Zr₂TiSiO₈ (No. 35), neutral titanium monovacancy, 48-atom cell
functional: PBEsol
remark: doubtful: the moment doesn't fit the electron count, so bands are partly filled on this k-mesh
total spin moment per cell: 2.559 μB
largest local spin magnetic moment μ_spin: 0.427 μB

(010)-oriented YScInN₃ surface (No. 59), 7.1 Å film
functional: LDA
E_vac − E_CBM: 3.13 eV

(101̄0)-oriented ZrPtSi surface (No. 189), 15.1 Å film
functional: r2SCAN
WF: 4.47 eV

TaNb₂MoW₁₂ (No. 69)
functional: HSE12s
density of states within about 0.4 eV of the Fermi energy: 0.336 states/eV per atom

Ti₂WCu (No. 123)
functional: r2SCAN
formation enthalpy: -0.06 eV atom⁻¹

ordered Hf₀.₅Zr₀.₅Au₅Ag₂ (No. 65)
functional: vdW-DF-cx
remark: doubtful: it includes the strain energy of another functional's geometry
mixing enthalpy with respect to I4/mmm ZrAu₅Ag₂ and I4/mmm HfAu₅Ag₂: -0.198 meV/atom

ordered Ba₀.₅Sr₁.₅Ir₄CuSb₃ (No. 42)
functional: r2SCAN
formation enthalpy: -0.49 eV atom⁻¹

ordered Sn₀.₄Si₀.₆ (No. 8), neutral silicon monovacancy (site 2 of 6), 30-atom cell
functional: PBEsol
remark: doubtful: a label or description may not fit the structure that was computed
density of states within about 0.4 eV of the Fermi energy: 0.190 states/eV per atom

WRu3Si2 (P4/mmm), neutral Ru vacancy (13-fold site), 24-atom cell
functional: TASK
density of states within about 0.4 eV of the Fermi energy: 0.363 states/eV per atom

ordered In₀.₆Al₀.₄N (No. 119), neutral nitrogen monovacancy (site 2 of 3), 50-atom cell, from the pure elements
functional: PET-OMat-S (machine-learned potential)
defect formation enthalpy ΔHf: 1.99 eV

NbPtPd4 (Cmmm)
functional: PET-MAD-S 1.6 (machine-learned potential)
Voigt–Reuss–Hill shear modulus: 74.33 GPa
Young's modulus E in the Hill approximation: 196.0 GPa
Poisson's ratio (Voigt–Reuss–Hill average): 0.318
aggregate compressional wave velocity VP: 4.660 km/s
aggregate shear-wave velocity VS: 2.406 km/s
θD from the mean sound velocity: 322.5 K

V₃Cr₂Al₂ (No. 166)
functional: r2SCAN
remark: doubtful
total magnetic moment per atom: 0.18 μB/atom

In₉SnBi₂ (No. 123), neutral tin on the indium site (site 3 of 4), 24-atom cell
functional: r2SCAN
remark: doubtful: the cells may differ in a second way, such as a distortion that only some of them made, so their differences needn't come from the stated change
density of states within about 0.4 eV of the Fermi energy: 0.473 states/eV per atom

Hf₂VS₆ (No. 148)
functional: r2SCAN+D3(BJ)
formation enthalpy: -1.57 eV atom⁻¹

Re₃PtFe₄ (No. 42)
functional: PBEsol
mean bond length at the Pt site for 12-fold coordination: 2.593 angstrom

(100)-oriented WPtAu surface (No. 129), 6.9 Å film
functional: r2SCAN
mean NN distance: 2.683 angstrom
extent of the slab's atomic coordinates along the surface normal: 5.553 angstrom
minimum atomic pair distance r_min: 2.580 angstrom

Ba5Bi3 (P63/mcm), Cs substituting for Ba (14-fold site), 1 in 20
functional: r2SCAN
density of states within about 0.4 eV of the Fermi energy: 0.360 states/eV per atom

PtIn₅ (No. 11)
functional: HSE06
calculated band gap: 0.00 eV

Hf₂TaSe₆, neutral hafnium monovacancy in a sheet, 27-atom cell
functional: PBEsol
remark: doubtful
WF: 5.54 eV

ZnGa₂GeO₆ (No. 164)
functional: r2SCANh
calculated max. energy gap near EF: 0.956 eV
calculated energy gap between occupied and unoccupied states: 0.956 eV

RhZn15 (P312), neutral Zn vacancy (site 2 of 5), 48-atom cell
functional: EV93
density of states within about 0.4 eV of the Fermi energy: 0.262 states/eV per atom

Zr6AlTe2 (P31m), neutral Al interstitial, 27-atom cell
functional: HISS
density of states within about 0.4 eV of the Fermi energy: 0.473 states/eV per atom

Y₄SiSb₂ (No. 122), bismuth dopant on an antimony site, 1 in 8
functional: r2SCAN
energy of substitution: 0.62 eV

(101)-oriented Rh₂Pt₃ surface (No. 139), 8.1 Å film
functional: HSE06
remark: doubtful: it includes the strain energy of another functional's geometry
surface energy per unit area: 2.19 J/m2